In the lab, Si2Y (phase not stated) shows a work function of 3.2 eV (thermionic emission).
Q: What does PBE give for the (202̄1) surface plane of AlB2-type Si₂Y?
A: The vacuum work function is 4.02 eV.

Task: estimate the PBE result for the (111) surface plane of Cu3Au-type Ir₃Pa.
Answer: vacuum work function 4.32 eV

Q: What does r2SCAN+rVV10 give for the (112) surface plane of BaPd₂Sb₂ in #139?
A: The vacuum work function is 3.86 eV.

Task: estimate the r2SCAN result for the (110) surface of ZrNbGe in Pnma.
Answer: vacuum work function 3.81 eV

Task: estimate the r2SCAN+rVV10 result for the (110) surface plane of In₂LiPd in #225.
Answer: vacuum work function 3.85 eV

Task: estimate the PBE result for the (111) surface plane of IrTh in #63.
Answer: vacuum work function 3.40 eV

Task: estimate the r2SCAN result for the (001) surface plane of Au₂Ba₃Pd₂ in #71.
Answer: vacuum work function 2.15 eV

Task: estimate the PBE result for the (110) surface of La2InGe2 in P4/mbm.
Answer: vacuum work function 3.24 eV

Q: What does r2SCAN give for the (01-12) surface of Mg2ThN2 in P-3m1?
A: The vacuum work function is 3.69 eV.

Q: What does r2SCAN give for the (110) surface plane of Au₉Mg in #10?
A: The vacuum work function is 5.12 eV.

Task: estimate the r2SCAN result for the (110) surface plane of In₄KNi in #63 (treated as non-magnetic).
Answer: vacuum work function 3.24 eV

Q: What does r2SCAN give for the (110) surface plane of Al₄Ir₂Sr in #140?
A: The vacuum work function is 2.38 eV.

Q: What does r2SCAN+rVV10 give for the (101) surface plane of BiCe₂N₂ in #139?
A: The vacuum work function is 4.01 eV.

Q: What does r2SCAN+rVV10 give for the (0001) surface of Ba3Si4H2 in R-3m?
A: The vacuum work function is 3.18 eV.

Task: estimate the r2SCAN+rVV10 result for the (0001) surface of BaGaSn in P63/mmc.
Answer: vacuum work function 1.91 eV

Q: What does r2SCAN+rVV10 give for the (110) surface plane of BaPtSr in #216?
A: The vacuum work function is 2.46 eV.

Task: estimate the r2SCAN result for the (11-20) surface of Ca3Al2Si6 in P-3m1.
Answer: vacuum work function 3.95 eV

Q: What does r2SCAN give for the (130) surface of Pt3P2 in Pccn?
A: The vacuum work function is 4.97 eV.

Task: estimate the r2SCAN+rVV10 result for the (103) surface plane of BiO₂Y₂ in #139.
Answer: vacuum work function 3.64 eV

Q: What does r2SCAN give for the (111) surface plane of NiSc in #221 (treated as non-magnetic)?
A: The vacuum work function is 3.31 eV.

Q: What does PBE give for the (111) surface of ZrW in Pm-3m?
A: The vacuum work function is 3.85 eV.

In experiments on HfSi2 (Cmcm), the work function is 4.51 eV (298 K).
Task: estimate the r2SCAN result for the (311) surface plane of HfSi₂ in #70.
Answer: vacuum work function 4.06 eV

Task: estimate the r2SCAN result for the (11-20) surface of CaMo6S8 in R-3.
Answer: vacuum work function 5.28 eV

Task: estimate the r2SCAN result for the (100) surface of HoIrGa in Pnma.
Answer: vacuum work function 2.84 eV